First-principles data

[transition-state theory on rev-vdW-DF2//r²SCAN+rVV10] clean (0001) facet of Ru, reaction HfCp2Cl2 → Hf(C5H5)2Cl* + Cl* (HfCp2Cl2 = dichlorobis(cyclopentadienyl)hafnium) at a full inhibitor layer of bis(dimethylamino)dimethylsilane (bound by SiMe2(NMe2)2 → SiC6H17N2* + ½ H2; 1.9 per nm²), less one molecule per cell,, cell footprint 1.57 nm², gas pressure set to 10 Pa (remark: not checked against measurements; from a constrained structure, not a true saddle; with estimated vibrations): Arrhenius activation energy referenced to the adsorbed state at 250 °C = 0.77 eV, log10 of the forward rate constant from the adsorbed state (s⁻¹) at 250 °C = 5.7, log10(k_rev/s⁻¹) at 250 °C = 8.7, log10 of the forward rate per site in s⁻¹ at 250 °C, ignoring the reverse reaction = 1.1
[CCSD(T)//ωB97X-D3(BJ)] gas-phase electron-impact dissociative ionization e + ReF3 → ReF2⁺ + F + 2e (remark: not checked against measurements): 0 K thermochemical threshold energy = 13.75 eV